First-principles data

ωB97X-D3(BJ) predicts that gaseous NiBr⁺ (triplet, cation of: nickel monobromide) (remark: a ground state's spin is unsure) has a Hirshfeld charge on the Ni atom of 0.81 e, a Hirshfeld charge on the Br atom of 0.19 e, a Hirshfeld spin population on the Ni atom of 1.46 and a Hirshfeld spin population on the Br atom of 0.54. ωB97X-D3(BJ) gives gaseous Ni(CO)2(py) (name: dicarbonyl(pyridine)nickel) a Hirshfeld charge on the Ni atom of -0.06 e, a Hirshfeld charge on each carbonyl ligand of -0.09 e and a Hirshfeld charge on the pyridine ligand of 0.24 e. ωB97X-D3(BJ) predicts that gaseous NiCl2(cod)⁻ (doublet, anion of: dichloro(1,5-cyclooctadiene)nickel) has a Hirshfeld charge on the Ni atom of 0.10 e, a Hirshfeld charge on each Cl atom of -0.48 e, a Hirshfeld charge on the 1,5-cyclooctadiene ligand of -0.14 e, a Hirshfeld spin population on the Ni atom of 0.98, a Hirshfeld spin population on each Cl atom of 0.01 and a Hirshfeld spin population on the 1,5-cyclooctadiene ligand of -0.01. ωB97X-D3(BJ) gives gaseous Ni(CO)2(OH2) (name: aquadicarbonylnickel) a Hirshfeld charge on the Ni atom of -0.04 e, a Hirshfeld charge on each carbonyl ligand of -0.09 e and a Hirshfeld charge on the aqua ligand of 0.22 e.